Simulation summary

rock-salt LaS (No. 225), (100) surface plane / PBE / surface energy per unit area 0.54 J m-2
Si in Al35Ga10B3N48 at +1% strain / VASP (PBEsol, Makov-Payne) / depth of the (+/−) charge transition level 0.0500 eV / optical ionization energy E_opt 1.82 eV
HfO2: polar orthorhombic HfO2 with 4 C and 1 N added, and 3 O removed, in charge state +1, structure adfe4b / our DFT code (PBEsol) / relative energy (starting structure = 0) 0.24 eV
ThSnI6 (P-31c) / r2SCAN+rVV10 / crystallographic density D_x 5.32 g cm⁻³ / energy above the convex hull of competing phases 39 meV/atom / cohesive energy (E_coh) 3.35 eV per atom
ThPt6B2 (P-6m2) / r2SCAN / enthalpy of formation -0.69 eV per atom
Ba in GaN / VASP (PBE+U) / defect level (VBM = 0) 1.216 eV / classical barrier for hole capture 0.321 eV / common logarithm of the hole capture coefficient C_h -9.07 cm³/s / luminescence energy E_lum 1.60 eV
lead europium telluride PbEuTe2 (No. 123) / r2SCAN+rVV10 / Wulff shape elongation 1.06 / Wulff shape flatness 1 / weighted surface energy of the Wulff shape 0.40 J m-2 / ΔE_f (5 nm particle) -1.097 eV per atom / contribution of {001} to the surface area of the equilibrium crystal shape (ECS) 32 %
strontium zinc fluoride SrZnF4 (No. 88) / r2SCAN / net magnetic moment μ 0.00 Bohr magnetons per atom
lithium lead chloride Li2PbCl6 (No. 162), (0001) surface plane / r2SCAN+rVV10 / semilocal ionization energy 8.38 eV / χ (semilocal DFT) 6.48 eV
Ta-Ni-Sn compound Ta5Ni6Sn6 (No. 8) / r2SCAN / mean atomic volume 18.3 Å³ per atom
Ni31Ge5Si7 (No. 150) / PBEsol / enthalpy of formation -0.46 eV per atom
GaAs grown at 600 °C (anion share 0.5) with Be at a doping level of 10^17.6 cm⁻³ / HSE (33% exact exchange) defect energies with PBEsol corrections in mass action / common logarithm of the number of holes per cubic centimeter 17.55
calcium magnesium silicide CaMgSi (No. 62), (100) surface plane / r2SCAN / ionization potential 2.07 eV
YZnAsO (P4/nmm) / r2SCAN / crystallographic density D_x 5.91 g cm⁻³ / energy above the convex hull of competing phases -27 meV/atom / cohesive energy (E_coh) 4.86 eV per atom
Li3Pd (Fm-3m), (110) surface / r2SCAN / work function φ 3.20 eV
Cs3As2I9 (No. 164) / r2SCAN+rVV10 / enthalpy of formation -0.94 eV per atom